DFT results

Calculations on YCuTeS (space group P3m1, #156) (start: r²SCAN, carriers: both) with G0W0@r2SCAN, with spin-orbit coupling where it matters, averaged at 300 K, over all directions yield a G0W0 avg. electron mass m* of 0.79 m_0 and a G₀W₀ mean hole effective mass mh* of 0.33 m_0.